| crystal | system | functional | remark | result |
|---|---|---|---|---|
| amorphous InGaZnO_x (In/Ga/Zn molar ratio 4/2/3) | O atom (neighbours In at 2.11 Å (which has 5 O), In at 2.11 Å (6 O), In at 2.14 Å (4 O); 2.98 Å from the defect) at an O vacancy (charge +1; the missing O was bonded to 3 In; nearest metals In at 1.9 Å, In at 2.2 Å, In at 2.3 Å, Ga at 3.0 Å and Zn at 3.1 Å) | LAK on r2SCAN geometries | a learned potential made the glass; it may ionize in a larger cell; this form is never the stable one in HSE06 | net s spin on the atom (in its PAW sphere) 0.006 electrons; net p spin on the atom (in its PAW sphere) 0.053 electrons |
| dissociation of adsorbed BHOC(CH₃)(CHC(CH₃)(O)) into adsorbed BOC(CH₃)(CHC(CH₃)(O)) and an adsorbed H atom on the (110) surface of Mo | - | RPBE//rev-vdW-DF2 | not checked against measurements | reaction energy (each species adsorbed separately) 0.08 eV |